HSE06 on r²SCAN geometries run on amorphous InGaZnO4 with a low mass density of 4.75 g cm⁻³, In atom (neighbours O at 2.06, 2.07, 2.18, 2.22 and 2.27 Å; nearest metal Ga at 3.07 Å; 5.11 Å from the defect) at an O vacancy (charge +1; the missing O was bonded to 1 In, 2 Ga and 1 Zn; nearest metals Ga at 1.9 Å, Ga at 2.1 Å, In at 2.3 Å, Zn at 2.5 Å and Ga at 2.9 Å) (remark: not checked against measurements; a learned potential made the glass; this method's Ga and In couplings were 30 to 70% too small in two measured radicals; the isotropic part lacks core polarization; this form is never the stable one in HSE06) finished: isotropic ¹¹⁵In hyperfine coupling = 145 MHz, principal ¹¹⁵In hyperfine value (smallest in size) = 142 MHz, principal ¹¹⁵In hyperfine value (middle in size) = 143 MHz, principal ¹¹⁵In hyperfine value (largest in size) = 150 MHz